DFT results

We ran optB88-vdW//rev-vdW-DF2 on HN(CH3)2(ads) → N(CH3)2(ads) + H(ads) on Al-terminated D023-ZrAl3(110) (remark: the same calculation in rev-vdW-DF2 missed its lab check) and found that its activation barrier from the adsorbed reactant is 1.01 eV and its energy of the transition state relative to the gas-phase reactant is -0.27 eV.